Simulation summary

Task: estimate the r2SCAN on HSE06 geometries result for the (N_i–O_i) defect complex in Si-I (charge 0, spin 1/2, about Cs symmetry, nucleus: Si with 4 Si at 2.36 to 2.43 Å, 5.63 Å from the atom with the most spin) (remark: this charge is never the stable one; the isotropic part lacks core polarization).
Answer: ²⁹Si Fermi contact term -89.4 MHz and ²⁹Si anisotropic HFCC A_aniso (A∥ = A_iso + 2A_aniso) -5.81 MHz

Q: What does transition-state theory on optB88-vdW//r2SCAN+rVV10 give for the reaction C2H5O* → C2H5* + O* at a full inhibitor layer of ethanol (bound by EtOH → C2H5O* + ½ H2; 5.7 per nm²) on bare (0001) face of ruthenium (simulation cell cross-section 1.57 nm²) (remark: r2SCAN+rVV10 missed its lab check on layers' densities and losses; the reference surface relaxed to a lower form; with estimated vibrations)?
A: The log10 of the forward reaction rate constant in s⁻¹, T = 250 °C is 0.1.

Q: What does rev-vdW-DF2 give for CH3N(CH3)CHCHN(CH3)CH3(ads) → CH3N(CH2)CHCHN(CH3)CH3(ads) + H(ads) on Ni-terminated δ-Ni2Si(100) (axes b < a < c)?
A: The breaking C-H bond distance at the TS is 1.57 Å, the magnitude of the TS imaginary frequency with the slab atoms held fixed is 906 1/cm, the total net Bader charge of the adsorbed species in the TS geometry is 0.10 e and the ZPVE correction to the forward barrier height is -0.19 eV.

Task: estimate the B2GP-PLYP-D3(BJ)//ωB97X-D3(BJ) result for gaseous PMe2(iPr) (name: isopropyldimethylphosphine) (remark: not checked against measurements).
Answer: IP_ad 7.52 eV

Task: estimate the ωB97M-V//ωB97X-D3(BJ) result for the gas-phase dissociation SnF4(SMe2)⁺ (in loosely held pieces) → SnF3(SMe2)⁺ + F (remark: not checked against measurements).
Answer: energy of dissociation at 0 K 2.80 eV

Q: What does HSE06 on r2SCAN+rVV10 geometries give for Si on the Hf sublattice at the 180° domain boundary on (110) in polar orthorhombic Hf0.5Zr0.5O2 (Pca2_1, No. 29) (with the tetragonal pattern reversed and the polar layers in register, cations ordered in planes that alternate along c, charge 0, defect at (0, 0, 0) of the non-polar parent's cell, one defect per 74 Å² of wall, wall moving with oxygen crossing the cation plane) (remark: not checked against measurements; depends on the cell's width)?
A: The overall migration barrier of the domain wall past the defect in the easier direction is 0.926 eV, the overall barrier to wall passage through the defect, higher-barrier direction is 1.164 eV and the intrinsic domain-wall motion barrier (no defect) for the same wall area is 0.283 eV.

Q: What does PBEsol give for the band of the C-C stretch of CH bonded to two C and Hf (the higher in wavenumber of 2 such; 2 modes per cell) at the reacting site before the step O-H* + O-Hf(C5H5)(NMe2)2* → (O)2Hf(C5H5)(NMe2)* + HNMe2 (earlier: HfCp(NMe2)3 binds at O-H and loses NMe2 as HNMe2) on amorphous SiO2 with 4.1 OH/nm² (supercell cross-section 1.5 nm²) (remark: not checked against measurements; one small patch, and a learned potential made the glass)?
A: The IR band intensity per simulation cell (electric field along the surface normal) is 0.0 km/mol.

Task: estimate the ωB97M-V with measured sublimation enthalpies result for the reaction Rh(CH2CHCHCH2)Cp(g) + 47/2 O3(g) → Rh(s) + 9 CO2(g) + 47/2 O2(g) + 11/2 H2O(g) (remark: this method missed its lab check).
Answer: 298 K reaction enthalpy -96.89 eV

Q: What does rev-vdW-DF2 give for SnCl4 on the bare (010) surface of orthorhombic NiSi (Pnma, b the shortest lattice parameter) (non-dissociative adsorption, θ = 0.89 nm⁻²) (remark: may include a relaxation of the slab itself; partly dissociated, with a bond stretched by over 18%; the thin slab distorts; the surface is metastable, as it has a lower form; at best metastable, as a reacted form is lower in r2SCAN+rVV10)?
A: The min. d(Cl–Ni), adsorbate Cl to surface Ni is 2.33 Å.

Q: What does r2SCAN-D4//ωB97X-D3(BJ) give for the gas-phase dissociative ionization e⁻ + CH2FCH=CH2 → allyl⁺ + F + 2 e⁻ (parent molecule: 3-fluoropropene, allyl: allyl radical)?
A: The minimum energy thermochemically required for the reaction at 0 K is 12.22 eV.

Task: estimate the HSE06 result for In on Ga's site in free-standing monolayer GaSe.
Answer: stable charge state at midgap Fermi level 0.00 e and only stable charge state 0.00 e

Q: What does rev-vdW-DF2 give for the reaction AlH3(N(CH3)3)* → AlH2(N(CH3)3)* + H* on Al-terminated γ-TiAl(110) (remark: this method missed its lab check)?
A: The transition-state energy relative to the adsorbed reactant is 0.22 eV and the transition-state energy relative to the gas-phase reactant is -1.68 eV.